Crystal; Case; Functional; Remark; Total energy minus that of the polar structure [meV per 5-atom cell]
an α-In2Se3-type monolayer of In2Se3; at +2% biaxial strain, in a form with sixfold metals and the middle anion centred (AbCaB), on the polar form's lattice; r2SCAN+rVV10; not checked against measurements; 169.85